First-principles data

At the r²SCAN on HSE06 geometries level, O-site Cl (Cl_O) in baddeleyite (zirconia) (charge +2, spin 1/2, on the O site with 3 Zr at a mean 2.09 Å, about C1 symmetry, nucleus: Zr with 7 O at 2.05 to 2.31 Å, 2.15 Å from the atom with the most spin) (remark: this charge is never the stable one; the isotropic part is numerically unsure by about 3 MHz; the isotropic part lacks core polarization; in a test radical the isotropic part was over 25% off the all-electron value) shows an isotropic ⁹¹Zr hyperfine coupling a of 10.0 MHz.